## C$_{16}$H$_{14}$Cu$_2$I$_2$S$_2$ [#2]
r²SCAN+rVV10 shifted to the HSE06 gap results
onset of direct absorption at 1 per μm: 3.77 eV
computed onset above band gap: 0.07 eV
onset of direct absorption at 10 per μm: 4.05 eV
direct absorption at 589 nm: 0.00 per μm
efficiency of an ideal solar cell 0.5 μm thick by direct absorption: 0.3 %

## TlFe(CO$_3$)$_2$ [#148]
r²SCAN+U shifted to the HSE06 gap results
onset of direct absorption at 1 per μm: 3.31 eV
computed onset above band gap: 0.15 eV
onset of direct absorption at 10 per μm: 3.41 eV
direct absorption at 589 nm: 0.00 per μm
efficiency of an ideal solar cell 0.5 μm thick by direct absorption: 2.1 %